Calculated properties

A neutral vacant cadmium site (Va_Cd) in Cd4TeSeS2 (space group I-42m, No. 121) (Cd-rich) was studied in r2SCAN+rVV10, where its formation energy equals 3.3 eV.
Within r²SCAN, NbNi12Sn3 (space group P4/mmm, No. 123) is found to have a shear modulus of 92 GPa and a Young's modulus of 239 GPa.